First-principles data

Q: What does DD-PBE0 give for an O2 molecule at an interstitial site in amorphous InGaZnO with an In:Ga:Zn ratio of 1:1:2 (void-adjacent site where it sits as triplet O2 in charge state 0, neither O bonded to a metal) (remark: a learned potential made the glass; not checked against measurements, and a related check on crystals missed; one site in one model)?
A: The (0/2-) thermodynamic transition level below the conduction band edge is 0.72 eV, the (0/-) thermodynamic transition level below the conduction band edge is 0.98 eV and the (-/2-) thermodynamic transition level below the conduction band edge is 0.46 eV.

Q: What does HSE06 (relaxed in HSE06) give for interstitial O in amorphous In-Ga-Zn oxide (In:Ga:Zn = 1:2:1) (at a site where it rests at charge 0 as a peroxide ion, with O bonded to Zn at 2.00 Å, Zn at 2.03 Å, Zn at 2.14 Å, and O bonded to Ga at 2.03 Å) (remark: a learned potential made the glass; not checked against measurements, and a related check on crystals missed; the RPA puts such levels lower in energy; one site in one model)?
A: The (0/2-) thermodynamic transition level below the conduction band edge is 1.07 eV.